Computed values

Within RPBE at r2SCAN's lattice, P on Si's site next to interstitial O in 4H-SiC [P63mc] (4H polytype, charge +1, C1 symmetry, local vibrational mode: the 2nd highest of 3 found about its light atoms, mostly of atoms other than the defect's O and P, in a phonon gap) (remark: its lab check passed, but had no case like this; the defect has a further local mode, which wasn't calculated) is found to have a harmonic frequency ω of 710 cm⁻¹.
Within B2GP-PLYP-D3(BJ)//ωB97X-D3(BJ), the gas-phase dissociation Ga(allyl)Me2 → Ga(allyl)Me + CH3 (remark: not checked against measurements) is found to have a BDE(0 K) of 3.13 eV.